r²SCAN run on diamond (carbon), substitutional S dopant, charge state +2 (remark: such values missed their lab check) finished: average change in carbon 1s binding energy from its perfect-crystal value for 4 atoms 1.7 Å from the defect center (initial-state approximation) = 2.97 eV, average change in carbon 1s binding energy from its perfect-crystal value for 11 atoms 2.6 Å from the defect center (initial-state approximation) = 1.99 eV
r²SCAN run on 4H-silicon carbide, Zn-on-Si substitution, 4H polytype, -2 charge state, Si site with 4 C neighbors at 1.89–1.90 Å (remark: such values missed their lab check) finished: average change in carbon 1s binding energy from its perfect-crystal value for 4 atoms 2.0 Å from the defect center (initial-state approximation) = -1.71 eV